Simulation summary

We ran r2SCAN on ZrNiAl-type SnPdLa (+3% [11-20] uniaxial strain) and found that its length of lattice vector a is 7.722 Å, its cell parameter along the c axis is 4.169 Å, its density is 8.277 g cm⁻³, its mean nearest-neighbour distance is 2.955 Å, its shortest La–neighbor distance in the first coordination shell is 3.119 Å and its maximum first-shell La–neighbour separation r<sub>max</sub> is 3.524 Å.

When LiSc2TaO6 (R3) (+2.25% biaxial strain in the (0001) plane) is calculated with HSE06, the length of lattice vector a is 5.395 Å, the cell parameter along the c axis is 14.22 Å, the density is 5.195 g cm⁻³, the mean nearest-neighbour distance is 2.019 Å, the shortest Ta–neighbor distance in the first coordination shell is 1.934 Å and the maximum first-shell Ta–neighbour separation r<sub>max</sub> is 2.069 Å.

When PtN2O2 (R-3m) (+4.5% biaxial strain in the (0001) plane) is calculated with HSE06+D3, the length of lattice vector a is 3.262 Å, the density is 5.809 g cm⁻³, the mean nearest-neighbour distance is 1.676 Å, the shortest Pt–neighbor distance in the first coordination shell is 2.058 Å, the maximum first-shell Pt–neighbour separation r<sub>max</sub> is 2.058 Å and the lattice strain perpendicular to the (0001) planes is -3.096 %.

We ran r2SCAN on LuHOSe (P21/m) and found that its length of lattice vector a is 5.596 Å, its b-axis length is 3.925 Å, its cell parameter along the c axis is 6.327 Å, its density is 7.097 g cm⁻³, its mean nearest-neighbour distance is 1.745 Å and its β (conventional cell) is 114.2 °.

We ran r2SCAN+D3(BJ) on PoCl (C2/m) and found that its length of lattice vector a is 13.71 Å, its b-axis length is 4.247 Å, its cell parameter along the c axis is 10.36 Å, its density is 6.560 g cm⁻³, its mean nearest-neighbour distance is 2.745 Å and its β (conventional cell) is 124.9 °.

When trigonal Ni<sub>2</sub>ZrLaGe<sub>2</sub> (P-3m1) is calculated with r2SCAN, the length of lattice vector a is 4.189 Å, the cell parameter along the c axis is 7.258 Å, the density is 7.419 g cm⁻³ and the mean nearest-neighbour distance is 2.611 Å.

We ran r2SCAN on SnSiC (P-3m1) (+1.5% uniaxial strain along [1-100]) and found that its length of lattice vector a is 3.692 Å, its cell parameter along the c axis is 9.258 Å, its density is 4.871 g cm⁻³, its mean nearest-neighbour distance is 2.038 Å, its shortest C–neighbor distance in the first coordination shell is 1.561 Å and its maximum first-shell C–neighbour separation r<sub>max</sub> is 1.561 Å.

When orthorhombic In<sub>2</sub>S (Cmcm) is calculated with r2SCAN, the length of lattice vector a is 3.956 Å, the b-axis length is 12.61 Å, the cell parameter along the c axis is 5.955 Å, the density is 5.853 g cm⁻³, the mean nearest-neighbour distance is 2.762 Å and the shortest S–neighbor distance in the first coordination shell is 2.729 Å. Experiment gives In2S (phase not stated) a density of 5.87 g/cm³.

We ran r2SCAN on hexagonal CoRuTa (P6<sub>3</sub>/mmc) and found that its length of lattice vector a is 4.223 Å, its cell parameter along the c axis is 5.284 Å, its density is 13.88 g cm⁻³, its mean nearest-neighbour distance is 2.506 Å, its shortest Ru–neighbor distance in the first coordination shell is 2.642 Å and its maximum first-shell Ru–neighbour separation r<sub>max</sub> is 2.773 Å.

When trigonal Mg<sub>2</sub>Ag<sub>2</sub>Sr<sub>3</sub>P<sub>4</sub> (P-3m1) is calculated with r2SCAN, the length of lattice vector a is 4.365 Å, the cell parameter along the c axis is 15.57 Å, the density is 4.208 g cm⁻³, the mean nearest-neighbour distance is 2.743 Å, the shortest Sr–neighbor distance in the first coordination shell is 3.163 Å and the maximum first-shell Sr–neighbour separation r<sub>max</sub> is 3.671 Å.

When Li2Al2SeS3 (C2) is calculated with r2SCAN, the length of lattice vector a is 11.73 Å, the b-axis length is 5.616 Å, the cell parameter along the c axis is 5.678 Å, the density is 2.448 g cm⁻³, the mean nearest-neighbour distance is 2.321 Å and the β (conventional cell) is 118.2 °.

We ran r2SCAN on trigonal Ga<sub>4</sub>NP<sub>2</sub>Sb (P3m1) (-1% [1-100] uniaxial strain) and found that its length of lattice vector a is 3.782 Å, its cell parameter along the c axis is 12.68 Å, its density is 5.002 g cm⁻³, its mean nearest-neighbour distance is 2.236 Å, its shortest N–neighbor distance in the first coordination shell is 1.947 Å and its maximum first-shell N–neighbour separation r<sub>max</sub> is 1.947 Å.

We ran r2SCAN on tetragonal Au<sub>2</sub>YGe<sub>2</sub> (I4/mmm) (under 9 GPa) and found that its length of lattice vector a is 4.206 Å, its cell parameter along the c axis is 10.40 Å, its density is 11.34 g cm⁻³, its mean nearest-neighbour distance is 2.586 Å, its shortest Ge–neighbor distance in the first coordination shell is 2.322 Å and its maximum first-shell Ge–neighbour separation r<sub>max</sub> is 2.548 Å.

We ran r2SCAN on tetragonal Bi<sub>2</sub>Na<sub>2</sub>O<sub>2</sub>SSe (P4mm) (-0.75% [001] uniaxial strain) and found that its length of lattice vector a is 4.046 Å, its cell parameter along the c axis is 9.325 Å, its density is 6.604 g cm⁻³, its mean nearest-neighbour distance is 2.532 Å, its shortest Na–neighbor distance in the first coordination shell is 2.690 Å and its maximum first-shell Na–neighbour separation r<sub>max</sub> is 2.861 Å.

When tetragonal NiCo<sub>2</sub>Ti (P4/mmm) is calculated with r2SCAN (remark: doubtful), the length of lattice vector a is 3.540 Å, the cell parameter along the c axis is 3.688 Å, the density is 8.062 g cm⁻³ and the mean nearest-neighbour distance is 2.504 Å.

We ran HSE06 on LaAuS2 (Pnnm) and found that its length of lattice vector a is 6.335 Å, its b-axis length is 7.330 Å, its cell parameter along the c axis is 4.447 Å, its density is 6.433 g cm⁻³ and its mean nearest-neighbour distance is 2.466 Å.